DFT results

* decomposition of surface-bound N₂O to surface-bound NO and N on Ru(0001) with 2.9 coadsorbed CH₂CHCH₂ per nm², slab cell with a surface area of 1.02 nm²: rev-vdW-DF2 N-N distance in the transition state (breaking bond) 1.69 Å, magnitude of the transition state's imaginary frequency (rigid slab) 322 cm-1, net Bader charge on the adsorbate in the transition state -1.32 e, zero-point correction to the forward barrier -0.02 eV